{"formula": "MoWO6", "sg": "Fm-3m", "case": "(001) plane strained biaxially by -1.2%", "xc": "r²SCAN", "density ρ [g/cc]": 5.803, "average nearest-neighbor distance ⟨d_NN⟩ [angstrom]": 1.870, "d_min(Mo–first shell) [angstrom]": 1.861, "longest Mo–neighbour distance in the first coordination sphere [angstrom]": 1.927, "(001) out-of-plane strain [%]": 0.322}